DFT results

## tetragonal InPtAu₂ [P4/mmm, tetragonal]
r²SCAN results
real part of the dielectric function at 633 nm: -0.83
ε2 at 633 nm: 15

## tetragonal Sn₄AgPt₃Y₂ [P4̄m2, tetragonal]
r²SCAN results
real part of the dielectric function at 633 nm: 1.5
ε2 at 633 nm: 16

## tetragonal Ta₂SiH [I4/mcm, tetragonal]
r²SCAN results
real part of the dielectric function at 633 nm: 6.5
ε2 at 633 nm: 21

## orthorhombic Pd₂Ca₃Ge₇ [Cmmm, orthorhombic]
r²SCAN results
real part of the dielectric function at 633 nm: -9.5
ε2 at 633 nm: 16

## orthorhombic Zr₅C₄O [Immm, orthorhombic]
r²SCAN results
real part of the dielectric function at 633 nm: 2.5
ε2 at 633 nm: 5.7

## rhombohedral AuHf₄C₂N [R3̄m, rhombohedral]
r²SCAN results
real part of the dielectric function at 633 nm: -0.24
ε2 at 633 nm: 8.9

## HfZr3 [Imm2]
r²SCAN results
real part of the dielectric function at 633 nm: -3.1
ε2 at 633 nm: 31

## La8Zn2Ga [C2/m]
r²SCAN results
real part of the dielectric function at 633 nm: -11
ε2 at 633 nm: 25

## rhombohedral NbTaC₂ [R3̄m, rhombohedral]
r²SCAN results
real part of the dielectric function at 633 nm: -6.5
ε2 at 633 nm: 9.6

## orthorhombic AuPtCa₆ [Amm2, orthorhombic]
r²SCAN results
real part of the dielectric function at 633 nm: -8.5
ε2 at 633 nm: 8.1

## monoclinic PdY₅Se₄ [C2/m, monoclinic]
r²SCAN results
real part of the dielectric function at 633 nm: -3.3
ε2 at 633 nm: 6.7

## tetragonal ZnIr₃La₂P₄ [P4̄m2, tetragonal]
r²SCAN results
real part of the dielectric function at 633 nm: 3.9
ε2 at 633 nm: 11

## monoclinic NiLa₂GeN [P2₁/m, monoclinic]
r²SCAN results
real part of the dielectric function at 633 nm: 6.2
ε2 at 633 nm: 11

## cubic Rh₂Sc [Fd3̄m, cubic]
r²SCAN results
real part of the dielectric function at 633 nm: -18
ε2 at 633 nm: 39

## cubic AgPdZrMg [F4̄3m, cubic]
r²SCAN results
real part of the dielectric function at 633 nm: -1.6
ε2 at 633 nm: 12

## tetragonal Fe₂WV₃ [P4/mmm, tetragonal]
r²SCAN results
real part of the dielectric function at 633 nm: 2.3
ε2 at 633 nm: 27

## tetragonal In₃Pd₂Rh [P4/mmm, tetragonal]
r²SCAN results
real part of the dielectric function at 633 nm: -3.4
ε2 at 633 nm: 7.8

## tetragonal Mn₃WV₂ [P4/mmm, tetragonal]
r²SCAN results
real part of the dielectric function at 633 nm: 5.0
ε2 at 633 nm: 18

## tetragonal In₅RhDy [P4/mmm, tetragonal]
r²SCAN results
real part of the dielectric function at 633 nm: -0.90
ε2 at 633 nm: 25

## hexagonal NiZrAs [P6₃/mmc, hexagonal]
r²SCAN results
real part of the dielectric function at 633 nm: 9.3
ε2 at 633 nm: 23

## monoclinic Ga₁₁RhLa [C2/m, monoclinic]
r²SCAN results
real part of the dielectric function at 633 nm: -19
ε2 at 633 nm: 31

## Ni2Rh2GeSi [Pmc21]
r²SCAN results
real part of the dielectric function at 633 nm: 2.3
ε2 at 633 nm: 22

## hexagonal Ga₅RhSc₃ [P6̄2m, hexagonal]
r²SCAN results
real part of the dielectric function at 633 nm: 11
ε2 at 633 nm: 23

## ZrTi3Cu2 [P4mm]
r²SCAN results
real part of the dielectric function at 633 nm: -0.24
ε2 at 633 nm: 30